First-principles data

At the r2SCAN+rVV10 with HSE06 band edges level, P4mm BaTiO3(110) on Fddd Sc2Se3(001) shows a valence-band edge of BaTiO$_3$ above that of Sc$_2$Se$_3$ of -2.14 eV and a conduction-band edge of BaTiO$_3$ above that of Sc$_2$Se$_3$ of -0.100 eV.

According to r2SCAN+rVV10 with HSE06 band edges, the PtGeSe(100)/BaSnO$_3$(100) interface, coincidence cell 2 has a valence-band edge of PtGeSe above that of BaSnO$_3$ of 1.52 eV and a conduction-band edge of PtGeSe above that of BaSnO$_3$ of -0.167 eV.

At the r2SCAN+rVV10 with HSE06 band edges level, the HfS$_2$(0001)/FeP$_2$(010) interface shows a valence-band edge of HfS$_2$ above that of FeP$_2$ of -0.274 eV and a conduction-band edge of HfS$_2$ above that of FeP$_2$ of -0.0418 eV.

At the r2SCAN+rVV10 with HSE06 band edges level, the GaSb(111)A/SrCaSn(001) interface shows a valence-band edge of GaSb above that of SrCaSn of -0.0900 eV and a conduction-band edge of GaSb above that of SrCaSn of -0.0949 eV.

According to r2SCAN+rVV10 with HSE06 band edges, the KLaTe$_2$(01-12)/Te$_2$O$_5$(10-1) interface, coincidence cell 4 has a valence-band edge of KLaTe$_2$ above that of Te$_2$O$_5$ of 1.53 eV and a conduction-band edge of KLaTe$_2$ above that of Te$_2$O$_5$ of 0.157 eV.

At the r2SCAN+rVV10 with HSE06 band edges level, the PbCl$_2$(001)/Ag$_4$SiO$_4$(101) interface shows a valence-band edge of PbCl$_2$ above that of Ag$_4$SiO$_4$ of -1.64 eV and a conduction-band edge of PbCl$_2$ above that of Ag$_4$SiO$_4$ of 0.821 eV.

According to r2SCAN+rVV10 with HSE06 band edges, Fm-3m CaF2(110) on P63mc ZnO(11-20), fit 3 has a valence-band edge of CaF$_2$ above that of ZnO of -2.74 eV and a conduction-band edge of CaF$_2$ above that of ZnO of 4.23 eV.

According to r2SCAN+rVV10 with HSE06 band edges, the LaNbO$_4$(110)/TiNb$_3$O$_6$(11-20) interface has a valence-band edge of LaNbO$_4$ above that of TiNb$_3$O$_6$ of -1.81 eV and a conduction-band edge of LaNbO$_4$ above that of TiNb$_3$O$_6$ of 2.10 eV.

According to r2SCAN+rVV10 with HSE06 band edges, the CaF$_2$(111)/monoclinic BiVO$_4$(110) interface has a valence-band edge of CaF$_2$ above that of BiVO$_4$ of -2.84 eV and a conduction-band edge of CaF$_2$ above that of BiVO$_4$ of 3.51 eV.

At the r2SCAN+rVV10 with HSE06 band edges level, the SiGe(110)/NaCl(110) interface shows a valence-band edge of SiGe above that of NaCl of 4.59 eV and a conduction-band edge of SiGe above that of NaCl of -1.08 eV.

According to r2SCAN+rVV10 with HSE06 band edges, the SrZn$_2$As$_2$(10-11)/SnSe(010) [Cmcm] interface has a valence-band edge of SrZn$_2$As$_2$ above that of SnSe of 0.227 eV and a conduction-band edge of SrZn$_2$As$_2$ above that of SnSe of 0.825 eV.

According to r2SCAN+rVV10 with HSE06 band edges, the CaMnO$_3$(100)/Sr$_3$BiN(110) interface has a valence-band edge of CaMnO$_3$ above that of Sr$_3$BiN of -2.09 eV and a conduction-band edge of CaMnO$_3$ above that of Sr$_3$BiN of -0.901 eV.

According to r2SCAN+rVV10 with HSE06 band edges, the CaS(100)/Ge$_3$N$_4$(10-10) interface has a valence-band edge of CaS above that of Ge$_3$N$_4$ of 0.870 eV and a conduction-band edge of CaS above that of Ge$_3$N$_4$ of 0.443 eV.

According to r2SCAN+rVV10 with HSE06 band edges, the GaP(100)/ZnO(11-20) interface has a valence-band edge of GaP above that of ZnO of 1.46 eV and a conduction-band edge of GaP above that of ZnO of 1.15 eV.

According to r2SCAN+rVV10 with HSE06 band edges, the RbLaSe$_2$(0001)/trigonal Pr$_2$O$_3$(0001) interface (remark: 4f levels left out) has a valence-band edge of RbLaSe$_2$ above that of Pr$_2$O$_3$ of 3.79 eV and a conduction-band edge of RbLaSe$_2$ above that of Pr$_2$O$_3$ of 1.46 eV.

According to r2SCAN+rVV10 with HSE06 band edges, the Li$_2$O(111)/LaInO$_3$(110) interface has a valence-band edge of Li$_2$O above that of LaInO$_3$ of 0.0645 eV and a conduction-band edge of Li$_2$O above that of LaInO$_3$ of 2.38 eV.